TiP (#225) was studied in HSE12s, where its calculated band gap equals 0.00 eV.
Within SG4, Sc3AuGa3Ge2 (#189) (lattice fixed to that of Sc3NiGa3Ge2) is found to have a calculated band gap of 0.00 eV.
V2Nb2S5Se3 (#6) (spin polarization neglected) was studied in HSE06+D3(BJ), where its calculated band gap equals 0.00 eV.
Within DFT-HSE06, SrMg5P4 (#164) (applied [11-20]–[0001] shear of +0.75%) is found to have a calculated band gap of 1.88 eV.
Within rMS-RPBEl, NaAu3TiTe4 (P-43m) is found to have a calculated band gap of 0.64 eV.
CsRbCaFeH6 (#156) was studied in LMBJ, where its calculated band gap equals 2.93 eV.
Co5Al4 (I4/mmm) was studied in DFT-PBEsol, where its calculated band gap equals 0.00 eV.
Within TASK, Ti2Sb2TeSe (#44) (at 1 GPa) is found to have a calculated band gap of 0.00 eV.
Sr3Pd3Ga2Sn (#44) was studied in DFT-r2SCAN, where its calculated band gap equals 0.00 eV.
ψ-Au3In2 was studied in r2SCAN+SOC, where its calculated band gap equals 0.00 eV.
CdSn3S3Te (#160) (lattice fixed to that of CdZn3S3Te) was studied in DFT-HSE06, where its calculated band gap equals 0.00 eV.
Within HISS, Co2Ga2Se5 (#164) is found to have a calculated band gap of 0.00 eV.
Ag2Al3 (#139) (lattice fixed to that of Ru2Al3) was studied in rSCAN, where its calculated band gap equals 0.00 eV.
L10 FePt (#123) (at 2 GPa) was studied in DFT-HSE06, where its calculated band gap equals 0.00 eV.
L12 HfPt3 was studied in GW (G₀W₀@PBEsol), where its calculated band gap equals 0.00 eV.
Li2CaZrAs4 (#99) was studied in DFT (LDA), where its calculated band gap equals 0.00 eV.